Crystal & Space group & Method & Remark & Volume [Å³/atom] \\
\hline
Ag$_{2}$SiSe$_{3}$ & P2$_{1}$/c & HSE & - & 25.0 \\
Mg2Ge2Sb3As & C2 & GGA-PBEsol & - & 29.4 \\
BaNi$_{2}$Ge & R$\bar{3}$m & r²SCAN & - & 20.5 \\
GaB$_{2}$P$_{3}$ & Imm2 & HSE & - & 14.1 \\
W3PN2 & R32 & PET-MAD-S 1.6 (machine-learned potential) & - & 12.0 \\
RuSn$_{8}$ & P$\bar{6}$2m & r2SCAN+SOC & - & 25.6 \\
Mg$_{2}$Ir$_{3}$Zn$_{6}$ & C2/m & r²SCAN & - & 14.2 \\
BaAgI$_{3}$ & C2/m & r²SCAN & - & 41.7 \\
Pt$_{3}$AuZn$_{2}$ & P4/mmm & GGA-PBEsol & - & 14.6 \\
Fe7InN2 & Fm-3m & SevenNet-l3i5 (machine-learned potential) & - & 11.0 \\
Li$_{2}$La$_{4}$AgAuO$_{4}$Se$_{4}$ & I$\bar{4}$2m & GGA-PBEsol & - & 18.7 \\
digallium pentatelluride (Ga$_{2}$Te$_{5}$) & C2/m & rev-vdW-DF2 & - & 31.7 \\
Ba$_{2}$Mg$_{2}$AsPO & Cmcm & GAM & - & 24.4 \\
sodium copper trifluoride (NaCuF$_{3}$) & Pnma & GGA-PBEsol & doubtful: it relaxed to a cell whose proportions differ from the given one's by over 8% & 11.5 \\
Cs2NiBi2 & Cmcm & r²SCAN & - & 39.9 \\
TaNbCN & P3m1 & MACE-MPA-0 (machine-learned potential) & - & 11.3 \\